First-principles data

## cubic CaZrO3 in Pm-3m
HISS results
lowest optical phonon frequency at Γ (imaginary shown as negative): -164.8 cm-1

## TiGeO4 in Cmmm, -0.75% uniaxial strain along [001]
r²SCAN results
lowest optical phonon frequency at Γ (imaginary shown as negative): 147.4 cm-1
lattice thermal conductivity at room temperature, averaged over x, y and z: 24.66 W/(m K)
average lattice thermal conductivity of the isotopically pure crystal at room temperature: 25.18 W/(m K)

## MoHf3C4 in Pmmm, no. 47
PBEsol results
lowest optical phonon frequency at Γ (imaginary shown as negative): 113.9 cm-1

## HgZn6S6Se in R3m, no. 160
PET-OMat-S (machine-learned potential) results
lowest optical phonon frequency at Γ (imaginary shown as negative): 26.21 cm-1

## In3B2NAs4 in R3m, no. 160
MACE-MPA-0 (machine-learned potential) results
lowest optical phonon frequency at Γ (imaginary shown as negative): 30.35 cm-1

## SnZnAsSb in R3m, no. 160
SevenNet-l3i5 (machine-learned potential) results
lowest optical phonon frequency at Γ (imaginary shown as negative): 36.19 cm-1

## AsSeCl in P3m1, +3% biaxial strain in the (0001) plane, other dimensions held
HSE06+D3 results
lowest optical phonon frequency at Γ (imaginary shown as negative): 58.60 cm-1

## Sc2AsS in P6_3/mmc, no. 194
PET-OMat-S (machine-learned potential) results
lowest optical phonon frequency at Γ (imaginary shown as negative): 80.86 cm-1

## RbKH2F4 in I422, no. 97
HSE06 results
lowest optical phonon frequency at Γ (imaginary shown as negative): 77.74 cm-1

## Al4Pd3Fe in P4/mmm, no. 123
PBEsol results
lowest optical phonon frequency at Γ (imaginary shown as negative): 82.23 cm-1

## ZrHfSi2As2 in P4mm, no. 99
PBEsol results
lowest optical phonon frequency at Γ (imaginary shown as negative): 96.68 cm-1
ρ_ab (phonon-limited, 300 K): 12.68 μΩ-cm
ρ_ph(300 K) along c: 63.48 μΩ-cm
electron-phonon interaction constant lambda: 0.396
electron mean free path λ (300 K): 9.683 nm

## BaMgAl in I4/mmm, -1% uniaxial strain along [110]
r²SCAN results
lowest optical phonon frequency at Γ (imaginary shown as negative): 68.84 cm-1